Calculated properties

HSE run on m-ZrO₂, Y-Ti pair (Y_Zr–Ti_Zr), charge 0, spin 1/2, about C1 symmetry, nucleus: O with 1 Ti at 1.86 Å, 1 Zr at 2.14 Å and 1 Y at 2.47 Å, 2.33 Å from the atom with the most spin (remark: a lower, rearranged state exists) finished: isotropic ¹⁷O hyperfine coupling a = -30.9 MHz, axial ¹⁷O hyperfine coupling b (A∥ = a + 2b) = -34.3 MHz, quadrupole coupling eQVzz/h of ¹⁷O = -3.25 MHz, field-gradient asymmetry η = 0.88, net spin on the atom (in its Voronoi cell) = 0.210 electrons, net s spin on the atom (in its PAW sphere) = 0.005 electrons
r2SCAN on HSE06 geometries run on baddeleyite-type HfO₂, Bi dopant on a Hf site, charge 0, spin 1/2, about C1 symmetry, nucleus: O with 2 Hf at 2.03 to 2.11 Å and 1 Bi at 2.13 Å, 2.13 Å from the atom with the most spin (remark: this charge is never the stable one; in a test radical the isotropic part was over 25% off the all-electron value) finished: isotropic ¹⁷O hyperfine coupling a = -48.7 MHz, axial ¹⁷O hyperfine coupling b (A∥ = a + 2b) = -17.6 MHz
DD-PBE0 on HSE06 geometries run on β-Ga₂O₃ (C2/m), Zn-Si pair (Zn_Ga–Si_Ga), charge +1, spin 1/2, on the Ga site with 4 O at a mean 1.84 Å and the Ga site with 4 O at a mean 1.84 Å, about C1 symmetry, nucleus: O with 2 Ga at 1.91 to 2.03 Å and 1 Zn at 2.02 Å, with the most spin finished: isotropic ¹⁷O hyperfine coupling a = -70.8 MHz, axial ¹⁷O hyperfine coupling b (A∥ = a + 2b) = -115 MHz, quadrupole coupling eQVzz/h of ¹⁷O = -10.1 MHz, net spin on the atom (in its Voronoi cell) = 0.738 electrons
DD-PBE0 on HSE06 geometries run on MgO (Fm3̄m), Ti-B pair (Ti_Mg–B_Mg), charge +1, spin 1, about C1 symmetry, nucleus: O with 4 Mg at 2.01 to 2.08 Å and 1 Ti at 2.08 Å, 2.08 Å from the atom with the most spin finished: isotropic ¹⁷O hyperfine coupling a = 1.59 MHz, axial ¹⁷O hyperfine coupling b (A∥ = a + 2b) = -1.73 MHz, quadrupole coupling eQVzz/h of ¹⁷O = 1.59 MHz, net spin on the atom (in its Voronoi cell) = 0.027 electrons
HSE run on sapphire (Al₂O₃), Y-F pair (Y_Al–F_O), charge 0, spin 1/2, about C1 symmetry, nucleus: O with 3 Al at 1.77 to 1.91 Å and 1 Y at 2.22 Å, 2.22 Å from the atom with the most spin (remark: this charge is never the stable one) finished: isotropic ¹⁷O hyperfine coupling a = -56.9 MHz, axial ¹⁷O hyperfine coupling b (A∥ = a + 2b) = -7.91 MHz, quadrupole coupling eQVzz/h of ¹⁷O = 2.70 MHz, field-gradient asymmetry η = 0.21, net spin on the atom (in its Voronoi cell) = 0.069 electrons, net s spin on the atom (in its PAW sphere) = 0.006 electrons
PBEsol on HSE06 geometries run on alpha-quartz SiO₂ (P3₂21), Cu-S pair (Cuᵢ–S_O), charge 0, spin 1/2, about C1 symmetry, nucleus: O with 2 Si at 1.64 Å and 1 Cu at 2.15 Å, 2.15 Å from the atom with the most spin (remark: this charge is never the stable one) finished: isotropic ¹⁷O hyperfine coupling a = -18.0 MHz, axial ¹⁷O hyperfine coupling b (A∥ = a + 2b) = -1.66 MHz, quadrupole coupling eQVzz/h of ¹⁷O = -4.47 MHz, net spin on the atom (in its Voronoi cell) = 0.018 electrons
PBEsol on HSE06 geometries run on zircon-type HfSiO₄, La-La pair (La_Hf–La_Hf), charge 0, spin 1, about C1 symmetry, nucleus: O with 1 Si at 1.65 Å and 1 Hf at 2.09 Å, with the most spin (remark: the defect's images may have set the spin's place) finished: isotropic ¹⁷O hyperfine coupling a = -15.0 MHz, axial ¹⁷O hyperfine coupling b (A∥ = a + 2b) = -33.9 MHz, quadrupole coupling eQVzz/h of ¹⁷O = -6.15 MHz, net spin on the atom (in its Voronoi cell) = 0.427 electrons
HSE run on rutile TiO₂, H-Al pair (Hᵢ–Al_Ti), charge -1, spin 1/2, about C1 symmetry, nucleus: O with 3 Ti at 1.88 to 2.04 Å, 2.04 Å from the atom with the most spin finished: isotropic ¹⁷O hyperfine coupling a = 5.62 MHz, axial ¹⁷O hyperfine coupling b (A∥ = a + 2b) = -2.52 MHz, quadrupole coupling eQVzz/h of ¹⁷O = 1.35 MHz, field-gradient asymmetry η = 0.86, net spin on the atom (in its Voronoi cell) = 0.015 electrons, net s spin on the atom (in its PAW sphere) = -0.001 electrons
HSE run on ordered Hf₀.₅Zr₀.₅O₂ (Pc), Mn dopant on a Hf site, polar orthorhombic phase, Hf and Zr in alternate (001) planes, charge -2, spin 5/2, about C1 symmetry, nucleus: O with 2 Zr at 1.97 to 2.07 Å and 1 Mn at 2.21 Å, 2.21 Å from the atom with the most spin, mean of 2 alike finished: isotropic ¹⁷O hyperfine coupling a = -6.85 MHz, axial ¹⁷O hyperfine coupling b (A∥ = a + 2b) = -1.09 MHz, net spin on the atom (in its Voronoi cell) = 0.041 electrons, net s spin on the atom (in its PAW sphere) = 0.004 electrons, net p spin on the atom (in its PAW sphere) = 0.017 electrons